{"compound": "Ta3Nb3As2P4", "space_group": "Imm2", "system": "1 + 1 superlattice", "method": "SevenNet-0 (machine-learned potential)", "arithmetic mean of the Voigt and Reuss shear moduli [GPa]": 61.20, "Hill-averaged Young's modulus [GPa]": 164.0, "highest Γ-point phonon frequency of the simulation cell [1/cm]": 337.0, "Poisson's ratio (Voigt–Reuss–Hill average)": 0.340, "longitudinal acoustic velocity (polycrystalline average) [km s⁻¹]": 5.287, "S-wave velocity of the polycrystalline material [km s⁻¹]": 2.603}
{"compound": "tetragonal BiAg₂Li₄Sb", "space_group": "P-4m2", "system": "1 + 1 superlattice", "method": "PET-OMat-S (machine-learned potential)", "arithmetic mean of the Voigt and Reuss shear moduli [GPa]": 12.40, "Hill-averaged Young's modulus [GPa]": 33.89, "Poisson's ratio (Voigt–Reuss–Hill average)": 0.367, "longitudinal acoustic velocity (polycrystalline average) [km s⁻¹]": 3.084, "S-wave velocity of the polycrystalline material [km s⁻¹]": 1.414, "elastic Debye temperature θ_D [K]": 177.1}
{"compound": "rutile titanium dioxide", "method": "RPBE", "arithmetic mean of the Voigt and Reuss shear moduli [GPa]": 105.8, "Hill-averaged Young's modulus [GPa]": 267.4, "stiffness matrix element C11 [GPa]": 238.4, "stiffness matrix element C12 [GPa]": 144.9, "stiffness matrix element C13 [GPa]": 135.0, "stiffness matrix element C33 [GPa]": 447.7, "measured": "shear modulus = 111.5 GPa (rutile, polycrystal, 298 K), Young's modulus = 283 GPa (rutile, ceramic), C11 = 267.4 GPa (rutile, single crystal), C12 = 177.96 GPa (rutile, single crystal, 298 K), C13 = 149 GPa (rutile, single crystal, 293 K), C33 = 484 GPa (rutile, single crystal, 293 K)"}
{"compound": "PtPdSiGe", "space_group": "Pmc21", "system": "1 + 1 superlattice", "method": "PET-OMAD-S (machine-learned potential)", "arithmetic mean of the Voigt and Reuss shear moduli [GPa]": 52.90, "Hill-averaged Young's modulus [GPa]": 142.7, "highest Γ-point phonon frequency of the simulation cell [1/cm]": 353.6}
{"compound": "trigonal Cd₂EuSbAs", "space_group": "P3m1", "system": "1 + 1 superlattice", "method": "MACE-MPA-0 (machine-learned potential)", "arithmetic mean of the Voigt and Reuss shear moduli [GPa]": 17.88, "Hill-averaged Young's modulus [GPa]": 47.40, "highest Γ-point phonon frequency of the simulation cell [1/cm]": 139.7}
{"compound": "tetragonal Cu₂NiCo", "space_group": "P4mm", "method": "EAM (force field)", "arithmetic mean of the Voigt and Reuss shear moduli [GPa]": 64.05, "Hill-averaged Young's modulus [GPa]": 166.2, "stiffness matrix element C11 [GPa]": 251.9, "stiffness matrix element C12 [GPa]": 53.37, "stiffness matrix element C13 [GPa]": 111.7, "stiffness matrix element C33 [GPa]": 177.6}
{"compound": "Zr₂CSe MAX phase", "space_group": "P6₃/mmc", "method": "MACE-MPA-0 (machine-learned potential)", "arithmetic mean of the Voigt and Reuss shear moduli [GPa]": 88.33, "Hill-averaged Young's modulus [GPa]": 221.7, "stiffness matrix element C11 [GPa]": 271.1, "stiffness matrix element C12 [GPa]": 86.43, "stiffness matrix element C13 [GPa]": 99.56, "stiffness matrix element C33 [GPa]": 243.9}
{"compound": "tetragonal ZnHgSiS₄", "space_group": "I-4", "method": "PET-OMAD-S (machine-learned potential)", "arithmetic mean of the Voigt and Reuss shear moduli [GPa]": 22.44, "Hill-averaged Young's modulus [GPa]": 57.02, "stiffness matrix element C11 [GPa]": 73.18, "stiffness matrix element C12 [GPa]": 47.53, "stiffness matrix element C13 [GPa]": 25.62, "stiffness matrix element C33 [GPa]": 48.01}
{"compound": "trigonal GaInCu₂O₄", "space_group": "P-3m1", "system": "1 + 1 superlattice", "method": "MACE-MPA-0 (machine-learned potential)", "arithmetic mean of the Voigt and Reuss shear moduli [GPa]": 43.81, "Hill-averaged Young's modulus [GPa]": 118.1, "highest Γ-point phonon frequency of the simulation cell [1/cm]": 658.0, "Poisson's ratio (Voigt–Reuss–Hill average)": 0.347, "longitudinal acoustic velocity (polycrystalline average) [km s⁻¹]": 5.578, "S-wave velocity of the polycrystalline material [km s⁻¹]": 2.697}
{"compound": "monoclinic Pd₂SiGe", "space_group": "P2₁/c", "system": "2 + 2 superlattice", "method": "PET-OMAD-S (machine-learned potential)", "arithmetic mean of the Voigt and Reuss shear moduli [GPa]": 50.90, "Hill-averaged Young's modulus [GPa]": 136.8, "Poisson's ratio (Voigt–Reuss–Hill average)": 0.344, "longitudinal acoustic velocity (polycrystalline average) [km s⁻¹]": 4.985, "S-wave velocity of the polycrystalline material [km s⁻¹]": 2.434, "elastic Debye temperature θ_D [K]": 329.0}
{"compound": "orthorhombic GaInPAs", "space_group": "Pmm2", "system": "3 + 3 superlattice", "method": "PET-OMAD-S (machine-learned potential)", "arithmetic mean of the Voigt and Reuss shear moduli [GPa]": 32.62, "Hill-averaged Young's modulus [GPa]": 83.70, "Poisson's ratio (Voigt–Reuss–Hill average)": 0.283, "hardness (Vickers, empirical estimate) [GPa]": 4.926, "longitudinal acoustic velocity (polycrystalline average) [km s⁻¹]": 4.631, "S-wave velocity of the polycrystalline material [km s⁻¹]": 2.548}
{"compound": "monoclinic Ga₃Al₃Sb₂As₄", "space_group": "Pc", "system": "2 + 2 superlattice", "method": "PET-OMAD-S (machine-learned potential)", "arithmetic mean of the Voigt and Reuss shear moduli [GPa]": 32.79, "Hill-averaged Young's modulus [GPa]": 82.86}
{"compound": "tetragonal PtCoSi₂", "space_group": "P4mm", "method": "PET-OMat-S (machine-learned potential)", "arithmetic mean of the Voigt and Reuss shear moduli [GPa]": 67.70, "Hill-averaged Young's modulus [GPa]": 181.6, "highest Γ-point phonon frequency of the simulation cell [1/cm]": 388.7, "Poisson's ratio (Voigt–Reuss–Hill average)": 0.341}
{"compound": "Ni7Si4", "space_group": "P-6m2", "method": "MACE-MPA-0 (machine-learned potential)", "arithmetic mean of the Voigt and Reuss shear moduli [GPa]": 60.62, "Hill-averaged Young's modulus [GPa]": 163.5, "stiffness matrix element C11 [GPa]": 298.3, "stiffness matrix element C12 [GPa]": 197.8, "stiffness matrix element C13 [GPa]": 89.21, "stiffness matrix element C33 [GPa]": 287.3}
{"compound": "hexagonal VNbTa₂C₄", "space_group": "P-6m2", "system": "1 + 1 superlattice", "method": "SevenNet-l3i5 (machine-learned potential)", "arithmetic mean of the Voigt and Reuss shear moduli [GPa]": 108.3, "Hill-averaged Young's modulus [GPa]": 280.2, "stiffness matrix element C11 [GPa]": 371.3, "stiffness matrix element C12 [GPa]": 156.7, "stiffness matrix element C13 [GPa]": 98.60, "stiffness matrix element C33 [GPa]": 613.6}
{"compound": "rhombohedral Bi₃Sn₃Th₂", "space_group": "R-3m", "system": "1 + 1 superlattice", "method": "PET-OMat-S (machine-learned potential)", "arithmetic mean of the Voigt and Reuss shear moduli [GPa]": 17.46, "Hill-averaged Young's modulus [GPa]": 47.85, "Poisson's ratio (Voigt–Reuss–Hill average)": 0.370, "longitudinal acoustic velocity (polycrystalline average) [km s⁻¹]": 2.862, "S-wave velocity of the polycrystalline material [km s⁻¹]": 1.301, "elastic Debye temperature θ_D [K]": 141.9}
{"compound": "monoclinic SnZrS₃Te", "space_group": "P2", "system": "2 + 2 superlattice", "method": "PET-OMAD-S (machine-learned potential)", "arithmetic mean of the Voigt and Reuss shear moduli [GPa]": 5.60, "Hill-averaged Young's modulus [GPa]": 14.18, "Poisson's ratio (Voigt–Reuss–Hill average)": 0.265, "longitudinal acoustic velocity (polycrystalline average) [km s⁻¹]": 2.110, "S-wave velocity of the polycrystalline material [km s⁻¹]": 1.193, "elastic Debye temperature θ_D [K]": 126.5}
{"compound": "tetragonal Sn₂Pb₂Se₂TeS", "space_group": "P4/mmm", "system": "1 + 1 superlattice", "method": "PBEsol", "arithmetic mean of the Voigt and Reuss shear moduli [GPa]": 27.22, "Hill-averaged Young's modulus [GPa]": 69.77, "stiffness matrix element C11 [GPa]": 93.05, "stiffness matrix element C12 [GPa]": 57.71, "stiffness matrix element C13 [GPa]": 9.81, "stiffness matrix element C33 [GPa]": 138.0}
{"compound": "rhombohedral Ni₃SeS", "space_group": "R3", "system": "1 + 1 superlattice", "method": "PET-OMat-S (machine-learned potential)", "arithmetic mean of the Voigt and Reuss shear moduli [GPa]": 46.58, "Hill-averaged Young's modulus [GPa]": 123.4, "highest Γ-point phonon frequency of the simulation cell [1/cm]": 313.7, "Poisson's ratio (Voigt–Reuss–Hill average)": 0.325, "longitudinal acoustic velocity (polycrystalline average) [km s⁻¹]": 5.168, "S-wave velocity of the polycrystalline material [km s⁻¹]": 2.634}
{"compound": "PtNiSi", "space_group": "F-43m", "method": "MACE-MPA-0 (machine-learned potential)", "arithmetic mean of the Voigt and Reuss shear moduli [GPa]": 50.81, "Hill-averaged Young's modulus [GPa]": 138.9, "stiffness matrix element C11 [GPa]": 238.5, "stiffness matrix element C12 [GPa]": 140.8, "stiffness matrix element C44 [GPa]": 52.18, "highest Γ-point phonon frequency of the simulation cell [1/cm]": 314.0}
{"compound": "AgPtCuAl", "space_group": "P4/mmm", "system": "1 + 1 superlattice", "method": "PET-OMAD-S (machine-learned potential)", "arithmetic mean of the Voigt and Reuss shear moduli [GPa]": 56.38, "Hill-averaged Young's modulus [GPa]": 149.9, "stiffness matrix element C11 [GPa]": 217.6, "stiffness matrix element C12 [GPa]": 111.1, "stiffness matrix element C13 [GPa]": 123.7, "stiffness matrix element C33 [GPa]": 169.9}
{"compound": "tetragonal NbTaSrLi₂O₇", "space_group": "I4mm", "system": "1 + 1 superlattice", "method": "MACE-MPA-0+D3(BJ) (machine-learned potential)", "arithmetic mean of the Voigt and Reuss shear moduli [GPa]": 72.68, "Hill-averaged Young's modulus [GPa]": 181.0, "highest Γ-point phonon frequency of the simulation cell [1/cm]": 797.8, "Poisson's ratio (Voigt–Reuss–Hill average)": 0.245, "longitudinal acoustic velocity (polycrystalline average) [km s⁻¹]": 6.204, "S-wave velocity of the polycrystalline material [km s⁻¹]": 3.604}
{"compound": "RbKNb2O6", "space_group": "P4mm", "system": "1 + 1 superlattice", "method": "MACE-MPA-0 (machine-learned potential)", "arithmetic mean of the Voigt and Reuss shear moduli [GPa]": 21.86, "Hill-averaged Young's modulus [GPa]": 55.84, "stiffness matrix element C11 [GPa]": 167.3, "stiffness matrix element C12 [GPa]": 40.54, "stiffness matrix element C13 [GPa]": 33.76, "stiffness matrix element C33 [GPa]": 22.11}
{"compound": "trigonal HfSeS", "space_group": "P-3m1", "system": "2 + 2 superlattice", "method": "PET-OMAD-S+D3(BJ) (machine-learned potential)", "arithmetic mean of the Voigt and Reuss shear moduli [GPa]": 32.72, "Hill-averaged Young's modulus [GPa]": 78.65, "stiffness matrix element C11 [GPa]": 121.5, "stiffness matrix element C12 [GPa]": 20.51, "stiffness matrix element C13 [GPa]": 17.32, "stiffness matrix element C33 [GPa]": 62.15}